First-principles data

1. Nb3Mn2FeB4 [Pmmn, #59]: r2SCAN enthalpy of formation -0.6 eV/atom
2. BaSc2F8 [Cmmm, #65]: r2SCAN enthalpy of formation -4.2 eV/atom
3. RbMo2F7 [I4/mmm, #139]: r2SCAN+U enthalpy of formation -2.8 eV/atom
4. As4S7 [P21]: r2SCAN+D4 enthalpy of formation 0.0 eV/atom
5. LiNi3B2 [P6_222, #180]: r2SCAN enthalpy of formation -0.3 eV/atom
6. Ba2MgCl6 [Fm-3m]: r2SCAN+rVV10 enthalpy of formation -2.7 eV/atom
7. RbY2SbS5 [P2_1/c, #14]: r2SCAN enthalpy of formation -1.7 eV/atom
8. MoSi2N4 [P63/mmc]: r2SCAN+D4 enthalpy of formation -1.2 eV/atom
9. Rb4Co3FeO8 [P4mm]: r2SCAN+U enthalpy of formation -1.5 eV/atom
10. MnPO3 [P-31m, #162]: r2SCAN+U enthalpy of formation -2.3 eV/atom
11. MnNi3N [Pm-3m]: r2SCAN enthalpy of formation -0.1 eV/atom
12. MnFeVO4 [Imma, #74]: r2SCAN+U enthalpy of formation -2.1 eV/atom
13. TlAg2SrTe4 [I4mm]: r2SCAN+rVV10 enthalpy of formation -0.6 eV/atom
14. Ca2Pt [Pa-3, #205]: PBE enthalpy of formation -0.7 eV/atom
15. PtF3 [R-3]: r2SCAN enthalpy of formation -1.3 eV/atom
16. EuPdGaSn [Cmc2_1, #36]: r2SCAN enthalpy of formation -0.7 eV/atom
17. HgPtSe3 [R-3, #148]: r2SCAN+rVV10 enthalpy of formation -0.3 eV/atom
18. P2O5 [Pmn2_1, #31]: r2SCAN+rVV10 enthalpy of formation -2.1 eV/atom [experiment: P4O10 (hexagonal, R3c): formation enthalpy -2984 kJ/mol (298 K)]
19. RuB2 [Pmmn]: r2SCAN+rVV10 enthalpy of formation -0.3 eV/atom
20. NaWF7 [R3m, #160]: PBE enthalpy of formation -2.7 eV/atom
21. CsSb4O6I [P6/mmm]: r2SCAN+rVV10 enthalpy of formation -1.5 eV/atom
22. GdFeF6 [R-3, #148]: r2SCAN+U enthalpy of formation -3.5 eV/atom
23. MgSO4 [P3121]: PBE enthalpy of formation -1.9 eV/atom [experiment: MgSO4 (orthorhombic): formation enthalpy -1278.2 kJ/mol (298 K)]
24. RbAg4Cl5 [I-4, #82]: HSE06 enthalpy of formation -0.9 eV/atom